First-principles data

At the scalar-relativistic r2SCAN level, the N + K system (two neutral atoms in free space) (minimum-energy electronic state among those found) shows an E(next) − E(lowest) for the electron configurations found at R = 0.15 Å of 0.20 eV, an E(next) − E(lowest) for the electron configurations found at R = 0.2 Å of 0.05 eV, an E(next) − E(lowest) for the electron configurations found at R = 0.25 Å of 0.12 eV, an E(next) − E(lowest) for the electron configurations found at R = 0.3 Å of 0.09 eV, an E(next) − E(lowest) for the electron configurations found at R = 0.35 Å of 0.32 eV and an E(next) − E(lowest) for the electron configurations found at R = 1.6 Å of 0.43 eV.
At the scalar-relativistic r2SCAN level, the B + Rb system (two neutral atoms in free space) (minimum-energy electronic state among those found) shows an E(next) − E(lowest) for the electron configurations found at R = 2.4 Å of 0.37 eV.
According to scalar-relativistic r2SCAN, the Ga + W system (two neutral atoms in free space) (minimum-energy electronic state among those found) has an E(next) − E(lowest) for the electron configurations found at R = 1.6 Å of 0.61 eV, an E(next) − E(lowest) for the electron configurations found at R = 1.8 Å of 0.14 eV, an E(next) − E(lowest) for the electron configurations found at R = 2 Å of 0.46 eV, an E(next) − E(lowest) for the electron configurations found at R = 2.2 Å of 0.03 eV and an E(next) − E(lowest) for the electron configurations found at R = 2.4 Å of 0.35 eV.
According to scalar-relativistic r2SCAN, the W + Ir system (two neutral atoms in free space) (minimum-energy electronic state among those found) has an E(next) − E(lowest) for the electron configurations found at R = 1 Å of 0.11 eV, an E(next) − E(lowest) for the electron configurations found at R = 1.1 Å of 0.02 eV, an E(next) − E(lowest) for the electron configurations found at R = 1.2 Å of 0.04 eV, an E(next) − E(lowest) for the electron configurations found at R = 1.3 Å of 0.28 eV, an E(next) − E(lowest) for the electron configurations found at R = 1.4 Å of 0.60 eV and an E(next) − E(lowest) for the electron configurations found at R = 1.5 Å of 0.64 eV.
At the scalar-relativistic r2SCAN level, the Xe + Hf system (two neutral atoms in free space) (minimum-energy electronic state among those found) shows an E(next) − E(lowest) for the electron configurations found at R = 2.8 Å of 0.07 eV, an E(next) − E(lowest) for the electron configurations found at R = 3 Å of 0.08 eV, an E(next) − E(lowest) for the electron configurations found at R = 3.25 Å of 0.05 eV and an E(next) − E(lowest) for the electron configurations found at R = 3.5 Å of 0.02 eV.
According to scalar-relativistic r2SCAN, an isolated pair of neutral Se and Hg atoms (lowest electronic state found) has an E(next) − E(lowest) for the electron configurations found at R = 0.35 Å of 0.30 eV, an E(next) − E(lowest) for the electron configurations found at R = 0.4 Å of 0.41 eV, an E(next) − E(lowest) for the electron configurations found at R = 0.45 Å of 0.42 eV, an E(next) − E(lowest) for the electron configurations found at R = 0.5 Å of 0.52 eV, an E(next) − E(lowest) for the electron configurations found at R = 0.6 Å of 0.79 eV and an E(next) − E(lowest) for the electron configurations found at R = 0.7 Å of 0.18 eV.
At the scalar-relativistic r2SCAN level, the Sr + Lu system (two neutral atoms in free space) (minimum-energy electronic state among those found) shows an E(next) − E(lowest) for the electron configurations found at R = 0.35 Å of 0.82 eV, an E(next) − E(lowest) for the electron configurations found at R = 0.4 Å of 0.63 eV, an E(next) − E(lowest) for the electron configurations found at R = 0.45 Å of 0.53 eV, an E(next) − E(lowest) for the electron configurations found at R = 0.5 Å of 0.24 eV, an E(next) − E(lowest) for the electron configurations found at R = 0.6 Å of 0.19 eV and an E(next) − E(lowest) for the electron configurations found at R = 0.7 Å of 0.14 eV.
At the scalar-relativistic r2SCAN level, an isolated pair of neutral Ni and Se atoms (lowest electronic state found) shows an E(next) − E(lowest) for the electron configurations found at R = 1.8 Å of 0.74 eV and an E(next) − E(lowest) for the electron configurations found at R = 2 Å of 0.44 eV.
According to scalar-relativistic r2SCAN, an isolated pair of neutral Nb and Ba atoms (lowest electronic state found) has an E(next) − E(lowest) for the electron configurations found at R = 0.35 Å of 0.35 eV, an E(next) − E(lowest) for the electron configurations found at R = 0.4 Å of 0.15 eV, an E(next) − E(lowest) for the electron configurations found at R = 0.45 Å of 0.22 eV, an E(next) − E(lowest) for the electron configurations found at R = 0.5 Å of 0.76 eV, an E(next) − E(lowest) for the electron configurations found at R = 0.6 Å of 0.12 eV and an E(next) − E(lowest) for the electron configurations found at R = 0.7 Å of 0.27 eV.
At the scalar-relativistic r2SCAN level, the Na + La system (two neutral atoms in free space) (minimum-energy electronic state among those found) shows an E(next) − E(lowest) for the electron configurations found at R = 0.2 Å of 0.31 eV, an E(next) − E(lowest) for the electron configurations found at R = 0.25 Å of 0.28 eV, an E(next) − E(lowest) for the electron configurations found at R = 0.3 Å of 0.14 eV, an E(next) − E(lowest) for the electron configurations found at R = 0.35 Å of 0.45 eV, an E(next) − E(lowest) for the electron configurations found at R = 0.4 Å of 0.38 eV and an E(next) − E(lowest) for the electron configurations found at R = 0.45 Å of 0.55 eV.
At the scalar-relativistic r2SCAN level, an isolated pair of neutral As and Zr atoms (lowest electronic state found) shows an E(next) − E(lowest) for the electron configurations found at R = 1.1 Å of 0.63 eV, an E(next) − E(lowest) for the electron configurations found at R = 1.3 Å of 0.94 eV, an E(next) − E(lowest) for the electron configurations found at R = 1.4 Å of 0.08 eV, an E(next) − E(lowest) for the electron configurations found at R = 1.6 Å of 0.10 eV, an E(next) − E(lowest) for the electron configurations found at R = 1.8 Å of 0.44 eV and an E(next) − E(lowest) for the electron configurations found at R = 2 Å of 0.48 eV.
At the scalar-relativistic r2SCAN level, an isolated pair of neutral Ru and Te atoms (lowest electronic state found) shows an E(next) − E(lowest) for the electron configurations found at R = 2 Å of 0.31 eV and an E(next) − E(lowest) for the electron configurations found at R = 2.2 Å of 0.53 eV.